DFT results

rutile TiO2 with 2 Al for Ti and 1 O vacancy in 8 formula units, lowest arrangement found, (100) film at 0% biaxial strain, space group Cm, the ideal rutile cell's axes, single domain at 0 K and fixed strain by r2SCAN+rVV10 with PBEsol's Born charges and ε∞ (remark: this method missed its lab check; undoped rutile TiO2 comes out much too soft) => mean zero-frequency dielectric permittivity ε(0) 42.0, zero-frequency dielectric constant for E ⊥ film plane 29.3, static κ along the a axis 29.4, static dielectric constant along b 29.4, static dielectric constant along c 67.2
titanium-doped HfO2 in the polar Pca2_1 phase, Ti on 3.12% of cation sites, zero stress, one Hf31TiO64 special quasirandom structure (SQS) by DFT (LDA) => average clamped static dielectric constant 22.0, static dielectric constant along the long a axis at fixed strain 19.8, static dielectric constant along b at fixed strain 24.5, εc at fixed strain (static, polar axis) 21.6
tetragonal HfO2:Ce (P42/nmc, Ce at 12.5% of cations), epitaxially strained to the (111) plane of the polar phase at +2% biaxial strain, in its own lowest-energy orientation, single Hf28Ce4O64 SQS by DFT (LDA) (remark: the same calculation in r2SCAN+rVV10 missed its lab check; the tetragonal cell is distorted, and is tetragonal only on average) => average clamped static dielectric constant 32.3, static permittivity normal to the film at fixed strain, with its fourfold axis at about 55° to the film's normal 27.0, lowest principal static κ at fixed strain 24.1, second-largest principal static permittivity at constant strain 31.8, maximum principal value of the clamped static dielectric tensor (constant strain) 41.1
t-Hf0.5Zr0.5O2:La (P42/nmc) with 6.25% La on the cation sublattice and 1.56% charge-compensating V_O on the O sublattice, epitaxially strained to the (111) plane of the polar phase at -3% biaxial strain, in its own lowest-energy orientation, single Hf15Zr15La2O63 SQS by r2SCAN+rVV10 (remark: this method missed its lab check; the tetragonal cell is distorted, and is tetragonal only on average; functionals disagree widely) => average clamped static dielectric constant 131.6, static permittivity normal to the film at fixed strain, with its fourfold axis at about 55° to the film's normal 231.4, lowest principal static κ at fixed strain 18.6, second-largest principal static permittivity at constant strain 35.9, maximum principal value of the clamped static dielectric tensor (constant strain) 340.4
P21/c Hf0.5Zr0.5O2 with 12.5% of the cations replaced by La and 12.5% by Nb, zero stress, one Hf12Zr12La4Nb4O64 special quasirandom structure (SQS) by hybrid DFT (HSE06) => average clamped static dielectric constant 24.5, lowest principal static κ at fixed strain 17.9, second-largest principal static permittivity at constant strain 23.6, maximum principal value of the clamped static dielectric tensor (constant strain) 32.1
P21/c-ZrO2, in-plane lattice fixed to the polar phase's (101) plane at -3% biaxial strain, most stable orientation of this phase by r2SCAN+rVV10 (remark: not checked against measurements; the monoclinic phase is strongly distorted) => average clamped static dielectric constant 24.4, static permittivity normal to the film (at fixed strain, with its long axis at about 45° to the film's normal, its twofold axis in the film's plane and the normal within its acute angle) 22.0, direction-averaged optical permittivity 4.88, lowest principal static κ at fixed strain 17.4, second-largest principal static permittivity at constant strain 22.1, maximum principal value of the clamped static dielectric tensor (constant strain) 33.7
Hf0.5Zr0.5O2 in the monoclinic P21/c phase with cation-site fractions of 6.25% La and 3.12% Ge and a compensating O-site vacancy fraction of 1.56%, zero stress, one Zr15Hf14La2GeO63 special quasirandom structure (SQS) by DFT (PBEsol) => average clamped static dielectric constant 20.5, lowest principal static κ at fixed strain 17.3, second-largest principal static permittivity at constant strain 21.4, maximum principal value of the clamped static dielectric tensor (constant strain) 23.0
tetragonal ZrO2:Ce (P42/nmc, Ce at 12.5% of cations), zero stress, one Zr28Ce4O64 special quasirandom structure (SQS) by DFT (PBEsol) (remark: the same calculation in r2SCAN+rVV10 missed its lab check) => average clamped static dielectric constant 47.7, lowest principal static κ at fixed strain 22.8, second-largest principal static permittivity at constant strain 57.6, maximum principal value of the clamped static dielectric tensor (constant strain) 62.8